Computed values

With r2SCAN, we obtain for Mo diffusing by the vacancy mechanism in W [Pm-3n] (on W's site, paired with a vacancy of W) a Bader charge of Mo in the lowest-energy configuration of 0.36 e, a magnetic moment of the molybdenum atom in the minimum-energy configuration of 0 μB, a defect-induced volume change upon relaxation, lowest-energy state of -6.6 Å3 and a shortest Mo–W interatomic distance in the most stable configuration of 2.57 angstrom.

Calculations on a primary knock-on gallium atom in InGaAs2 (CuAu-ordered zinc blende structure, bonded to 4 As, 144-atom cell at 0 K, kicked along [-0.61 -1 0.69], 12° from pointing at a bonded neighbour, on a line that passes 0.5 Å from the As atom 2.4 Å ahead) with r2SCAN molecular dynamics (remark: not checked against measurements; from the kinematics of one head-on collision with a free atom) yield an E_min of Xe ions to transfer Ed (any surviving defect) of 16.6 eV and a threshold electron energy for any lasting knock-on damage of 354 keV.

Calculations on a parallel bilayer of H-WTe2 on ZrS2 in AbC CaC stacking (sites lettered from the bottom, anions in capitals, strained to a common lattice) with HSE06-D3(BJ) on r2SCAN+rVV10 geometries (remark: not checked against measurements; rough, as the gap is nearly or fully closed) yield a dipole potential step (upper vacuum relative to lower vacuum) of 178.7 mV.

Calculations on F-covered HfN(100) at a coverage of 29.4 F atoms/nm², starting from the clean surface (0.81 nm² cell) with r2SCAN+rVV10 (remark: a rebuilt layer, which a real surface needn't reach; the slab may be too thin) yield a q_Hf from Bader analysis before modification, averaged over surface Hf that will bond to 3 added F of 1.99 e, a mean atoms-in-molecules (AIM) Bader charge after the modification for surface Hf having 3 added F in its coordination shell of 2.61 e, a starting mean length of the surviving Hf–N back bonds at surface Hf to which 3 added F will be bonded of 2.254 angstrom and a mean interatomic distance along intact Hf–N back bonds in the modified surface, for surface Hf binding 3 added F of 2.242 angstrom.

With r2SCAN+rVV10, we obtain for a Cl atom (in Cl4Mo; bonded to Mo, and to Au of the surface; one of 2 alike) of the adsorbed product of the step MoCl5 → MoCl4* + Cl* on Au(111) (clean surface) (coverage 0.86 per nm²) (remark: the real surface's full reconstruction is left out; the product may have lower forms) a bonded Cl–Mo distance of 2.43 angstrom, a r(Cl_ads–Au_surf) of 2.58 angstrom and a Δz above the uppermost heavy atom of the adsorbate-free surface of 2.5 angstrom.

Calculations on Zr diffusing by the vacancy mechanism in TiB2 [P6/mmm] (on Ti's site, paired with a vacancy of Ti) with r2SCAN (remark: not checked against measurements; may not be converged with the cell's size) yield an impurity–vacancy binding energy (positive if attractive) of 0.03 eV.

Calculations on the reaction Al(CH3CH(CH2)CH3)I2* → AlI2* + CH3CH(CH2)CH3* on Al/Cu-terminated θ-CuAl2(101) with rev-vdW-DF2 yield a r(Al···C) of the scissile bond in the transition structure of 2.12 angstrom, a magnitude of the TS imaginary frequency with the slab atoms held fixed of 84 cm^-1, a net charge on the adsorbate at the saddle point (Bader partitioning) of -0.18 e and a ZPE difference between transition state and initial state of -0.03 eV.

Calculations on interstitial Ti in zircon-type HfSiO4 (in the growth that favours it most, with chemical potentials relative to the elements of -1.25 eV for Ti) with r2SCAN with HSE06 band edges (remark: a lower state may be missing; not checked against measurements) yield a defect formation energy ΔHD,q (q = -4, EF = EV) of 32.19 eV and a formation energy with the Fermi level at midgap of 3.44 eV.

With PBE0-D3(BJ)/SMD//B3LYP-D4, we obtain for Si-O scission of Si(C6H5)(OH)2-OSiH3 by HF2⁻ in water, modelling a low-k film or a silane-derived monolayer (3 further explicit waters, etchant at 1 mol/L, associative path) (remark: this method missed its lab check; the change with temperature is unreliable) a log10 of the reaction rate per bond in 1/s from the Eyring equation at 80 °C with 1 M etchant of 3.8.

With DD-PBE0 on r2SCAN geometries, we obtain for an extra Ga atom in amorphous WO3 (Fermi level at mid-gap) (remark: not checked against measurements; a learned potential made the glass) a most stable charge state of 3 e.

With RPBE, we obtain for a single Hf adatom on Ti(0001) (remark: the same calculation in r2SCAN+rVV10 missed its lab check on barriers) an adatom migration barrier for hopping in the most favorable direction of 0.028 eV.

Calculations on Cl replacing C neighboring Be replacing Si in 4H-SiC (4H polytype, charge +1, on the C site with 4 Si at 1.89 Å and the Si site with 4 C at 1.89 to 1.90 Å, atom: Cl with 1 Be at 2.25 Å and 3 Si at 2.25 to 2.30 Å, part of the defect) with PBEsol ΔSCF on r2SCAN geometries (remark: such values missed their lab check, which had only other elements) yield a Cl 2p core-level shift with respect to Cl_C in the +3 charge state of -1.00 eV.